1. CuMoO4 (space group C2/c, #15): HSE06 largest spin moment on one atom 0.770 μB